| crystal | system | method | remark | stable charge with the Fermi level at the VBM of Si [e] | stable charge with the Fermi level at the CBM of Si [e] |
|---|---|---|---|---|---|
| H at an interstitial site near the interface between (001)-oriented silicon and its SiO₂ overlayer in model 3 | depth 8.3 Å in Si (interface 1), bonded to 2 Si in charge state +1 and to 1 Si in charge state -1 | r2SCAN | one site in one model; shallow levels aren't counted | 1 | -1 |